Computed values

hybrid DFT (HSE06) run on C16H14FeN6S4 (space group P-1) finished: calculated lowest direct bandgap = 2.29 eV
hybrid DFT (HSE06) run on monoclinic MgTa2Ir3Sb3 (space group Cc) finished: calculated lowest direct bandgap = 1.55 eV, calculated Eg (with SOC) = 1.41 eV, calculated SOC-corrected minimum direct gap = 1.51 eV
hybrid DFT (HSE06) run on triclinic C2H4ONF (space group P-1) finished: calculated lowest direct bandgap = 6.52 eV, calculated Eg (with SOC) = 6.43 eV
hybrid DFT (HSE06) run on NaYMnBr6 (space group P-31c) finished: calculated lowest direct bandgap = 4.84 eV
hybrid DFT (HSE06) run on trigonal KCaNpBr6 (space group P-31c) finished: calculated lowest direct bandgap = 3.85 eV
hybrid DFT (HSE06) run on rhombohedral Ba2AuP (space group R-3m) finished: calculated lowest direct bandgap = 1.16 eV, calculated Eg (with SOC) = 1.06 eV, calculated SOC-corrected minimum direct gap = 1.06 eV
hybrid DFT (HSE06) run on K2TiBr2Cl4 (space group I4/mmm) finished: calculated lowest direct bandgap = 2.97 eV, calculated Eg (with SOC) = 2.84 eV, calculated SOC-corrected minimum direct gap = 2.84 eV
hybrid DFT (HSE06) run on rhombohedral BaV(BO3)2 (space group R-3) finished: calculated lowest direct bandgap = 2.92 eV
hybrid DFT (HSE06) run on orthorhombic Sr5Al2Sb6 (space group Pnma) finished: calculated lowest direct bandgap = 1.30 eV, calculated Eg (with SOC) = 1.20 eV, calculated SOC-corrected minimum direct gap = 1.22 eV
hybrid DFT (HSE06) run on orthorhombic Ca3GeO4Cl2 (space group Pnma) finished: calculated lowest direct bandgap = 5.92 eV, calculated Eg (with SOC) = 5.92 eV
hybrid DFT (HSE06) run on InMoO4 (space group P-3m1) finished: calculated lowest direct bandgap = 4.19 eV, calculated Eg (with SOC) = 4.09 eV
hybrid DFT (HSE06) run on monoclinic CsCeTiS4 (space group P21/m) finished: calculated lowest direct bandgap = 3.19 eV
hybrid DFT (HSE06) run on cubic Ba3BiI3 (space group Pm-3m) finished: calculated lowest direct bandgap = 1.30 eV, calculated Eg (with SOC) = 0.80 eV, calculated SOC-corrected minimum direct gap = 0.80 eV
hybrid DFT (HSE06) run on monoclinic MnInO3 (space group P21/m) finished: calculated lowest direct bandgap = 3.28 eV
hybrid DFT (HSE06) run on monoclinic Ag2USb2S6 (space group C2/m) finished: calculated lowest direct bandgap = 1.69 eV
hybrid DFT (HSE06) run on orthorhombic YSCl (space group Pmmn) finished: calculated lowest direct bandgap = 3.90 eV, calculated Eg (with SOC) = 3.88 eV
hybrid DFT (HSE06) run on cubic Sr4Al6PoO12 (space group I-43m) finished: calculated lowest direct bandgap = 3.25 eV, calculated Eg (with SOC) = 2.68 eV, calculated SOC-corrected minimum direct gap = 2.68 eV
hybrid DFT (HSE06) run on sillenite Bi12CoO20 finished: calculated lowest direct bandgap = 2.30 eV, calculated Eg (with SOC) = 2.31 eV
hybrid DFT (HSE06) run on monoclinic C2H9Cl2N5 (space group P21/c) finished: calculated lowest direct bandgap = 5.13 eV, calculated Eg (with SOC) = 5.12 eV
hybrid DFT (HSE06) run on cubic Ba2PrSbO6 (space group Fm-3m) (remark: 4f levels left out) finished: calculated lowest direct bandgap = 5.69 eV, calculated Eg (with SOC) = 5.69 eV, calculated SOC-corrected minimum direct gap = 5.69 eV
hybrid DFT (HSE06) run on BaV2SbO8 (space group P-3) finished: calculated lowest direct bandgap = 0.85 eV
hybrid DFT (HSE06) run on tetragonal KLiHgS2 (space group I-4m2) finished: calculated lowest direct bandgap = 1.96 eV, calculated Eg (with SOC) = 1.96 eV, calculated SOC-corrected minimum direct gap = 1.96 eV
hybrid DFT (HSE06) run on La2Co2O7 (space group I-4) finished: calculated lowest direct bandgap = 0.75 eV
hybrid DFT (HSE06) run on monoclinic Na2ZrSnSe4 (space group P2/m) finished: calculated lowest direct bandgap = 0.35 eV, calculated Eg (with SOC) = 0.11 eV, calculated SOC-corrected minimum direct gap = 0.33 eV
hybrid DFT (HSE06) run on monoclinic HfSnSi2O7 (space group C2) finished: calculated lowest direct bandgap = 4.16 eV, calculated Eg (with SOC) = 4.13 eV, calculated SOC-corrected minimum direct gap = 4.13 eV
hybrid DFT (HSE06) run on tetragonal Ba2CdS2F2 (space group P-4m2) finished: calculated lowest direct bandgap = 3.35 eV, calculated Eg (with SOC) = 3.32 eV
r²SCAN+U run on triclinic Bi2ZnCrO6 (space group P1) finished: calculated lowest direct bandgap = 0.89 eV, calculated Eg (with SOC) = 0.58 eV
hybrid DFT (HSE06) run on monoclinic MgZnV2O6 (space group Cm) finished: calculated lowest direct bandgap = 3.25 eV
hybrid DFT (HSE06) run on C8H8N2Na2O14U (space group P-1) finished: calculated lowest direct bandgap = 3.65 eV, calculated Eg (with SOC) = 3.55 eV
r²SCAN+rVV10 run on monoclinic C9H3N3 (space group P21) finished: calculated lowest direct bandgap = 3.77 eV
r²SCAN+rVV10 run on monoclinic LaGaSe2 (space group C2) finished: calculated lowest direct bandgap = 1.40 eV
hybrid DFT (HSE06) run on triclinic C15H12Cl2N2O2 (space group P-1) finished: calculated lowest direct bandgap = 3.47 eV, calculated Eg (with SOC) = 3.47 eV